Simulation summary

compound  space group  system  theory  remark  result
TaNbN$_2$  Pm  V$_{Ta}^{0}$ defect (site 3 of 3), periodic cell with 24 atoms  DFT-PBE  -  mean outward shift of the defect site's first shell of neighbours 0.112 Å; largest shift of a host atom 0.165 Å
tetragonal WO3  P4/ncc  N substituting for O (next to 1 W), 8.33% N  DFT-r2SCAN  -  lattice constant a 5.272 Å; lattice constant c 7.927 Å; mean distance from the doped site to its nearest neighbour 1.807 Å; change in volume per atom 1.287 %
BaSrTe$_2$  P4/mmm  -  DFT-PBE  -  static dielectric constant 13
Mg3NiF8  P2/m  -  DFT-HSE06  doubtful  calculated widest gap near the Fermi level 6.411 eV
HfW2TiSi4  Pm  As substituting for Si (site 1 of 8), 1 in 16  SevenNet-0 (machine-learned potential)  -  substitution energy 0.2 eV
Fe3Co  -  (010) film, about 8 Å thick ({110} on the underlying cubic axes), with Pd for the outermost Co  DFT (LDA)  -  density of states within about 0.2 eV of the Fermi level 1.007 states/eV per atom; spin polarisation near the Fermi level -43.59 %; largest spin moment on one atom 2.784 μB
L12 Fe$_3$Ga (111)  -  film thickness 4.2 Å  DFT-PBEsol  -  surface energy 2.2 J/m2
orthorhombic TlF  Pbcm  sheet, 1 layer  rev-vdW-DF2  -  ionization potential 5.9 eV